one Sb atom on a free-standing octahedral (1T) ZrS₂ monolayer missing one S atom from the upper face and a nearest S atom from the lower face
functional: r²SCAN+rVV10
remark: this method missed its lab check; may not be converged; the empty opening is metastable
energy at the through-sheet saddle point with respect to an adatom on the defect-free sheet: -1.49 eV

one Au atom on free-standing monolayer 1T-ZrS2 with one S vacancy in the upper face
functional: r²SCAN+rVV10
remark: this method missed its lab check
energy at the through-sheet saddle point with respect to an adatom on the defect-free sheet: 0.09 eV

one F atom on free-standing monolayer 1H-MoS2 with O in place of one S of the upper face
functional: RPBE-D3(0) on r²SCAN+rVV10 geometries
remark: r2SCAN+rVV10 missed the one such barrier measured; partly strain, at r2SCAN+rVV10's lattice constant
ΔETS (permeation, pristine-sheet adatom reference): 3.45 eV

one Si atom on freestanding N-doped porous graphene (one C₆ ring removed, N substituting for the 6 rim atoms)
functional: HSE06-D3(BJ) on r²SCAN+rVV10 geometries
remark: barely checked against measurements
energy relative to an adatom on the pristine sheet, at its deepest site: -4.47 eV